molybdenum nitride (Mo$_{2}$N$_{3}$) in Cm, (010) surface plane, 17.1-Å-thick slab by vdW-DF2 (remark: doubtful: it includes the strain energy of another functional's geometry) => surface energy 2.06 J/m²
intermetallic ZrTa$_{2}$Al$_{4}$ in I4/mmm, (101) surface plane, 8.4-Å-thick slab by PET-OMat-S (machine-learned potential) => surface energy 1.85 J/m²
intermetallic MnFe$_{2}$Ni$_{3}$ in Amm2, (110) surface plane, 3.7-Å-thick slab by PET-OMat-S (machine-learned potential) => surface energy 2.34 J/m²
intermetallic WCo$_{2}$Ni in I-4m2, (100) surface plane, 3.5-Å-thick slab by PBEsol+SOC (remark: doubtful: it includes the strain energy of another functional's geometry) => surface energy 3.46 J/m²
intermetallic Sr$_{2}$Pt$_{2}$Al$_{3}$ in C2/m, (001) surface plane, 12.9-Å-thick slab by DFT-HSE06 (remark: doubtful: it includes the strain energy of another functional's geometry) => surface energy 1.04 J/m²
intermetallic VCo$_{3}$ in P6$_{3}$/mmc, (0001) surface plane, 12.0-Å-thick slab by DFT-PBEsol (remark: doubtful) => surface energy 3.02 J/m²
Ge$_{3}$SeTe$_{2}$ in P3m1, (11-20) surface plane, 8.2-Å-thick slab by DFT-r2SCAN => surface energy 0.26 J/m²
MoIrAl in Imma, (100) surface, 13.7 Å film by r2SCAN+SOC => surface energy 1.88 J/m²
Mg2Au4AgAl in R-3m, (11-20) surface, 4.5 Å film by HSEsol (remark: doubtful: it includes the strain energy of another functional's geometry) => surface energy 1.03 J/m²
intermetallic TaW$_{2}$Mo$_{4}$ in I4mm, (110) surface plane, 6.7-Å-thick slab by DFT-r2SCAN => surface energy 3.29 J/m²
Nb6Cu7 in R-3m, (10-11) surface, 4.2 Å film by HISS (remark: doubtful: it includes the strain energy of another functional's geometry) => surface energy 2.08 J/m²
SrCoAsO$_{6}$ in P312, (11-20) surface plane, 4.9-Å-thick slab by PET-OMat-S+D3(BJ) (machine-learned potential) => surface energy 0.71 J/m²
V3GaC in Cmcm, (110) surface, 11.3 Å film by DFT-PBEsol => surface energy 3.14 J/m²
intermetallic EuIrSn$_{2}$ in Cmcm, (001) surface plane, 15.0-Å-thick slab by DFT-HSE06 (remark: doubtful: it includes the strain energy of another functional's geometry) => surface energy 0.99 J/m²
intermetallic MgAgCuIn in F-43m, (110) surface plane, 9.2-Å-thick slab by DFT (LDA) (remark: doubtful: it includes the strain energy of another functional's geometry) => surface energy 0.97 J/m²
barium iridium nickel arsenide (BaIrNiAs$_{2}$) in I-4m2, (100) surface plane, 10.0-Å-thick slab by DFT-r2SCAN => surface energy 0.74 J/m²